Formula & Symmetry & System & Method & Remark & Result \\
\hline
LiLa3Ge3 & C2/m & - & r2SCAN & - & maximum local moment m$_{max}$ 0.18 Bohr magnetons; μ$_{0M}$ 0.00 T; abs(P(E$_{F}$)) 0.00 %; E(lowest non-FM order) − E(FM) -10 meV per magnetic atom \\
Ta$_{5}$VC$_{6}$ & C2/m & - & r2SCAN & - & shear modulus μ 225 GPa; Young's modulus 544 GPa \\
AgSn$_{2}$Sb$_{3}$ & Cc & (010) surface & r2SCAN & - & H$_{2}$O adsorption energy ΔE$_{ads}$ in the molecular state from r2SCAN -0.56 eV \\
Cu$_{13}$Ge$_{2}$ & P$\bar{1}$ & (113) surface & r2SCAN & - & r²SCAN ΔE$_{ads}$(F) -0.466 eV \\
NaBaScSi2O7 & P21/m & - & r2SCAN+rVV10 & - & ΔE$_{f}$ -3.25 eV per atom \\
ZrS$_{3}$ & P2$_{1}$/m & - & derived from HSE06, and from the study of doping limits (r2SCAN+rVV10, against HSE06's band edges) & - & separation of the n-type and p-type Fermi-level pinning energies 3.07 eV \\
ErV$_{2}$Al$_{20}$ & Fd$\bar{3}$m & - & r2SCAN & 4f moments left out & net magnetic moment μ 0.00 μ_B/atom \\
W$_{4}$Cr$_{5}$ & I4/mmm & - & r2SCAN & - & calculated band gap E$_{g}$ 0.00 eV \\
MgSnAsP & I212121 & - & HSE06+D3 & - & average volume per atom 25.1 Å³ per atom \\
LiSr$_{2}$O$_{2}$Cl & R$\bar{3}$m & - & r2SCAN & - & bulk modulus K 53 GPa \\
ZrRhCu & Cmcm & (021) surface & r2SCAN & - & work function 3.48 eV \\
CaMg$_{3}$GeN$_{4}$ & Cm & - & r2SCAN & - & net magnetic moment μ 0.00 μ_B/atom \\
Sr$_{2}$MgTi$_{3}$O$_{9}$ & P4/mmm & (001) surface & band alignment in G0W0 (on r2SCAN's bands) & a learned potential puts a cut that couldn't be used 0.33 J/m² lower; the crystal distorts in a learned potential & E$_{vac}$ − E$_{VBM}$ at the G0W0 level 7.70 eV; E$_{vac}$ − E$_{CBM}$ (G0W0, most stable face) 3.95 eV \\
Nb$_{3}$Te$_{2}$ & C2/m & - & r2SCAN+rVV10 & - & net magnetic moment μ 0.00 μ_B/atom \\
chalcopyrite ZnSnP$_{2}$ & - & - & an optimally tuned hybrid (PBE-based, with a spin-orbit correction) & - & calculated difference between the minimum direct gap and the fundamental gap with the optimally tuned hybrid functional 0.00 eV \\
Ba3AgSn3 & Imm2 & (001) surface & the study of adsorption in HSE06+D4 (starting from r2SCAN+rVV10's structures) & on one of two sides that nearly tie & adsorption energy E$_{ads}$ of HCOO calculated using HSE06 with the D4 dispersion correction -2.85 eV; HSE06+D4 adsorption energy difference (COOH minus HCOO) 1.269 eV \\